DFT results

Rb2SrSe2O8 (R-3m) / DFT (PBEsol) / conduction-band effective mass: 0.50 m₀